First-principles data

[HSE06] (11-20)-oriented AlPt6Ba2P surface (space group R-3m), 6.5 Å slab: WF = 4.25 eV